Calculated properties

The (001) face of YNbO4 (yttrium niobate) (P2/c, monoclinic) (film thickness 10.5 Å) was studied in DFT-PBE (remark: doubtful: it includes the strain energy of another functional's geometry), where its surface energy equals 0.84 J/m².

RbCuTe(100) (P4/nmm, tetragonal) (film thickness 7.1 Å) was studied in DFT-PBE, where its surface energy equals 0.10 J/m².